| Compound | Space group | Method | Remark | Mean altermagnetic splitting in HSE06 [eV] |
|---|---|---|---|---|
| CuCl₂ | C2/c, #15 | a study of an altermagnet's splitting in HSE06 (with r²SCAN's k-mesh correction) | from a coarse k-mesh | 0.037 |
| MgNiPtO4 | Imma | a study of an altermagnet's splitting in HSE06 (with r²SCAN's k-mesh correction) | from a coarse k-mesh | 0.062 |
| CsFePdF₆ | Imma, #74 | a test of r²SCAN's magnetic order (no splitting calculated) | - | 0.000 |
| FeVO(PO₄) | C2/c, #15 | a test of r²SCAN+U's magnetic order (no splitting calculated) | - | 0.000 |
| CuMn2Sb2O6(OH)4 | P21/c | a study of an altermagnet's splitting in HSE06 (with r²SCAN's k-mesh correction) | from a coarse k-mesh | 0.054 |
| CsMnBr₃ | P6₃/mmc, #194 | a test of r²SCAN+U+rVV10's magnetic order (no splitting calculated) | - | 0.000 |
| SrCuF₅ | C2/c, #15 | a study of an altermagnet's splitting in HSE06 (with r²SCAN's k-mesh correction) | from a coarse k-mesh | 0.022 |
| Mn4NBr5 | I-4 | a test of r²SCAN+U+rVV10's magnetic order (no splitting calculated) | - | 0.000 |
| Rb2TaCl6 | I4/mmm | a test of r²SCAN+rVV10's magnetic order (no splitting calculated) | - | 0.000 |
| Fe₂Br₅F | C2/c, #15 | a study of an altermagnet's splitting in HSE06 (with r²SCAN+U+rVV10's k-mesh correction) | from a coarse k-mesh | 0.040 |
| MnWCl₇ | C2/m, #12 | a test of r²SCAN+rVV10's magnetic order (no splitting calculated) | - | 0.000 |
| BaMn2O3 | Immm | a test of r²SCAN's magnetic order (no splitting calculated) | - | 0.000 |
| CaMn₂Sb₂ | P4₂mc, #105 | a study of an altermagnet's splitting in HSE06 (with r²SCAN's k-mesh correction) | from a coarse k-mesh | 0.096 |
| Ba4FeTaO8 | Cmmm | a test of r²SCAN+U's magnetic order (no splitting calculated) | - | 0.000 |
| ZnCrVO₄ | Imma, #74 | a test of r²SCAN's magnetic order (no splitting calculated) | - | 0.000 |
| SrOsOF₄ | C2/c, #15 | a test of r²SCAN's magnetic order (no splitting calculated) | - | 0.000 |
| MnF₂ | Pa-3, #205 | a study of an altermagnet's splitting in HSE06 (with r²SCAN+U's k-mesh correction) | - | 0.011 |
| NiMnWO6 | P42nm | a test of r²SCAN+U's magnetic order (no splitting calculated) | - | 0.000 |
| Zn₄CoO₅ | P3m1, #156 | a test of r²SCAN+U's magnetic order (no splitting calculated) | - | 0.000 |
| BeNi2OF4 | I41/amd | a test of r²SCAN+U's magnetic order (no splitting calculated) | - | 0.000 |
| Ag₂TcF₆ | P4₂/mnm, #136 | a test of r²SCAN's magnetic order (no splitting calculated) | - | 0.000 |
| orthorhombic CuGeO₃ | - | a test of r²SCAN's magnetic order (no splitting calculated) | - | 0.000 |
| CoRhO(PO₄) | C2/c, #15 | a study of an altermagnet's splitting in HSE06 (with r²SCAN's k-mesh correction) | from a coarse k-mesh | 0.087 |
| NaCuFe₂Se₃S | Cm, #8 | a study of an altermagnet's splitting in HSE06 (with r²SCAN's k-mesh correction) | from a coarse k-mesh | 0.098 |
| Cr₂O(PO₄) | C2/c, #15 | a study of an altermagnet's splitting in HSE06 (with r²SCAN+U's k-mesh correction) | - | 0.040 |
| CoO | P6₃/mmc, #194 | a test of r²SCAN+U's magnetic order (no splitting calculated) | - | 0.000 |
| güggenite (Cu₂MgO₃) | - | a test of r²SCAN's magnetic order (no splitting calculated) | - | 0.000 |
| TlCuCoS₂ | Cc, #9 | a study of an altermagnet's splitting in HSE06 (with r²SCAN's k-mesh correction) | from a coarse k-mesh | 0.068 |
| Ba2Sr2Cu3FeO8 | P-4m2 | a study of an altermagnet's splitting in HSE06 (with r²SCAN's k-mesh correction) | from a coarse k-mesh | 0.044 |
| Ba2CeMoO6 | I4/m | a test of r²SCAN+U's magnetic order (no splitting calculated) | - | 0.000 |
| CaAlIrO₅ | C2/c, #15 | a test of r²SCAN's magnetic order (no splitting calculated) | - | 0.000 |
| Fe₂O(AsO₄) | C2/m, #12 | a test of r²SCAN's magnetic order (no splitting calculated) | - | 0.000 |